Calculated properties

DFT-r2SCAN predicts that Li4BeZnGe2 [P-6m2] has a shear modulus of 45.6 GPa and a Young's modulus of 104 GPa.

r²SCAN+rVV10 predicts that cesium tetrachlorocuprate [Pnma] has a formation energy of -1.72 eV/atom.

DFT-r2SCAN gives Lu2ZrS4 [P2/m] a calculated band gap of 0.00 eV.

r²SCAN+rVV10 gives K2CoBr4 [P21/m] a largest atomic moment of 2.48 μB, a magnetisation of 0.00 T and a lead of parallel spins over the best other order of -1 meV per magnetic atom.

PBEsol+DMFT at 600 K with U = 6.8 eV and no U on the anions, paramagnetic gives Mn2O3 [R-3] (u: 6.8, double counting: following, kelvin: 600) a paramagnet's gap by DMFT of 1.8 eV, a paramagnet's largest lasting local moment along one axis by DMFT of 4.7 μB and a largest instantaneous local moment along one axis by DMFT of 4.75 μB. In experiments on Mn2O3 (ζ, perovskite, P-1), the band gap is 0.45 eV (direct).

DFT-r2SCAN predicts that MgGeB2O6 [C2/c] has a volume of 8.1 Å³/atom.

r²SCAN+U gives Ni2Mn2FeF10 [P42/mnm] a largest atomic moment of 4.24 μB, a magnetisation of 0.00 T and a lead of parallel spins over the best other order of -24 meV per magnetic atom.

DFT-PBE gives KMn2O5 [P-1] a density of 3.46 g/cm³, an energy above competing phases of 99 meV/atom, a cohesive energy of 4.64 eV/atom and a states at Fermi level of 0.42 per eV per atom.

DFT-HSE06 gives potassium hypophosphite [C2/c] a calculated band gap of 6.73 eV.

DFT-HSE06 gives ilmenite-type TiSnO3 [R-3] a calculated least direct gap of 2.35 eV.

r²SCAN+U+rVV10 gives NaMn2O3(OH) [P-1] a largest atomic moment of 3.31 μB, a magnetisation of 0.00 T and a lead of parallel spins over the best other order of -41 meV per magnetic atom.

DFT-r2SCAN gives calcium disilicide [I41/amd] a density of 2.62 g/cm³, an energy above competing phases of 29 meV/atom and a states at Fermi level of 0.25 per eV per atom. In experiments on it, the density is 2.58 g/cm³ (α-ThSi2 type, high-pressure high-temperature synthesised form, X-ray diffraction).